First-principles data

Ni3SiO5 [P-31m] by a learned potential, on a structure that the potential relaxed and DFT didn't -> V_MLIP (MLIP-relaxed geometry, not DFT-relaxed) 11.67 Å³/atom, MLIP formation energy (MLIP-relaxed structure, no DFT relaxation) -1.744 eV/atom, MLIP energy above competing phases (MLIP-relaxed structure, no DFT relaxation) 168 meV/atom